Simulation summary

Task: estimate the r2SCAN+rVV10 result for MeCHO adsorbed on Ru(0001), with a full layer of H in fcc hollows (non-dissociative adsorption, θ = 0.99 nm⁻²) (remark: at best metastable, as a reacted form is lower in r2SCAN+rVV10).
Answer: closest-contact distance between adsorbate O and surface Ru atoms not bonded to each other 3.46 Å, largest C-O bond length change, adsorbed minus free molecule 0.003 Å, largest Δr(C–C) upon adsorption -0.002 Å and largest C-H bond length change, adsorbed minus free molecule 0.002 Å